Task: estimate the RPA@r²SCAN result for MgAlPSe (R3m, #160).
Answer: formation energy per atom -1.08 eV per atom

Task: estimate the SOGGA result for ScRu<sub>3</sub>C (Pm-3m, #221).
Answer: formation energy per atom -0.28 eV per atom

Q: What does optPBE-vdW give for Rb<sub>5</sub>HBr<sub>3</sub>F (Cm, #8)?
A: The formation energy per atom is -1.82 eV per atom.

Q: What does MACE-MPA-0 (machine-learned potential) give for BiAlO<sub>3</sub> (Cm, #8)?
A: The formation energy per atom is -2.25 eV per atom.

Q: What does r²SCAN give for HfTaGaC (P-3m1)?
A: The formation energy per atom is -0.73 eV per atom.

Q: What does HSE give for ZrPt<sub>2</sub>Ga (P6<sub>3</sub>/mmc, #194)?
A: The formation energy per atom is -1.20 eV per atom.

Q: What does SevenNet-l3i5 (machine-learned potential) give for HgCu<sub>3</sub>S<sub>3</sub>Te (R3m, #160)?
A: The formation energy per atom is -0.11 eV per atom.

Q: What does r²SCAN+SOC give for Au<sub>2</sub>InGaSe<sub>4</sub> (I-42m, #121)?
A: The formation energy per atom is -0.35 eV per atom.